DFT results

formula  space group  case  functional  result
Pt3Fe2Mo  P4/mmm  -2.4% biaxial strain in the (001) plane  r²SCAN  DOS near EF (about ±0.2 eV) 0.513 states/eV per atom; electron spin polarization in an energy window around EF -30.27 %; maximum local spin moment 3.311 μB
Pt2PdSi4  R-3m  -1.6% biaxial strain in the (0001) plane  r²SCAN  theoretical band gap 0.0 eV